{"compound": "gaseous Mg(iPr)Cl", "system": "name: chloro(isopropyl)magnesium", "method": "ωB97M-V//ωB97X-D3(BJ)", "Mg-centred 3s character of the orbital holding the additional electron in the structurally relaxed anion [%]": 51, "C-centred 2p character of the orbital holding the additional electron in the structurally relaxed anion [%]": 10, "excess-electron MO fraction outside the free atoms' occupied AO shells (optimized anion) [%]": 30, "root-mean-square (RMS) radius of the orbital occupied by the extra electron in the geometry-optimized anion [Å]": 2.6}
{"compound": "gaseous Mg(SiH3)Cl", "system": "name: chloro(silyl)magnesium", "method": "ωB97M-V//ωB97X-D3(BJ)", "Mg-centred 3s character of the orbital holding the additional electron in the structurally relaxed anion [%]": 50, "Si-centred 3p character of the orbital holding the additional electron in the structurally relaxed anion [%]": 11, "Si-centred 3s character of the orbital holding the additional electron in the structurally relaxed anion [%]": 7, "excess-electron MO fraction outside the free atoms' occupied AO shells (optimized anion) [%]": 25, "root-mean-square (RMS) radius of the orbital occupied by the extra electron in the geometry-optimized anion [Å]": 2.6}
{"compound": "gaseous MgI", "system": "name: magnesium monoiodide", "method": "ωB97M-V//ωB97X-D3(BJ)", "Mg-centred 3s character of the orbital holding the additional electron in the structurally relaxed anion [%]": 75, "I-centred 5p character of the orbital holding the additional electron in the structurally relaxed anion [%]": 17, "excess-electron MO fraction outside the free atoms' occupied AO shells (optimized anion) [%]": 7, "root-mean-square (RMS) radius of the orbital occupied by the extra electron in the geometry-optimized anion [Å]": 2.4}
{"compound": "gaseous MgCpBr", "system": "name: bromo(cyclopentadienyl)magnesium", "method": "ωB97M-V//ωB97X-D3(BJ)", "Mg-centred 3s character of the orbital holding the additional electron in the structurally relaxed anion [%]": 67, "Br-centred 4p character of the orbital holding the additional electron in the structurally relaxed anion [%]": 8, "excess-electron MO fraction outside the free atoms' occupied AO shells (optimized anion) [%]": 20, "root-mean-square (RMS) radius of the orbital occupied by the extra electron in the geometry-optimized anion [Å]": 2.5}
{"compound": "gaseous MgCl(NHtBu)", "system": "name: (tert-butylamido)chloromagnesium", "method": "ωB97M-V//ωB97X-D3(BJ)", "Mg-centred 3s character of the orbital holding the additional electron in the structurally relaxed anion [%]": 58, "Cl-centred 3p character of the orbital holding the additional electron in the structurally relaxed anion [%]": 5, "excess-electron MO fraction outside the free atoms' occupied AO shells (optimized anion) [%]": 29, "root-mean-square (RMS) radius of the orbital occupied by the extra electron in the geometry-optimized anion [Å]": 2.5}
{"compound": "gaseous Mg(NMe2)2", "system": "name: bis(dimethylamido)magnesium", "method": "ωB97M-V//ωB97X-D3(BJ)", "Mg-centred 3s character of the orbital holding the additional electron in the structurally relaxed anion [%]": 54, "N-centred 2p character of the orbital holding the additional electron in the structurally relaxed anion [%]": 6, "N-centred 2s character of the orbital holding the additional electron in the structurally relaxed anion [%]": 5, "excess-electron MO fraction outside the free atoms' occupied AO shells (optimized anion) [%]": 32, "root-mean-square (RMS) radius of the orbital occupied by the extra electron in the geometry-optimized anion [Å]": 2.5}
{"compound": "gaseous Mg(NH2)(NEtMe)", "system": "name: amido(ethylmethylamido)magnesium", "method": "ωB97M-V//ωB97X-D3(BJ)", "Mg-centred 3s character of the orbital holding the additional electron in the structurally relaxed anion [%]": 52, "N-centred 2s character of the orbital holding the additional electron in the structurally relaxed anion [%]": 6, "N-centred 2p character of the orbital holding the additional electron in the structurally relaxed anion [%]": 5, "excess-electron MO fraction outside the free atoms' occupied AO shells (optimized anion) [%]": 36, "root-mean-square (RMS) radius of the orbital occupied by the extra electron in the geometry-optimized anion [Å]": 2.7}
{"compound": "gaseous Mg(OEt)2", "system": "name: diethoxomagnesium", "method": "ωB97M-V//ωB97X-D3(BJ)", "Mg-centred 3s character of the orbital holding the additional electron in the structurally relaxed anion [%]": 59, "O-centred 2p character of the orbital holding the additional electron in the structurally relaxed anion [%]": 5, "excess-electron MO fraction outside the free atoms' occupied AO shells (optimized anion) [%]": 30, "root-mean-square (RMS) radius of the orbital occupied by the extra electron in the geometry-optimized anion [Å]": 2.5}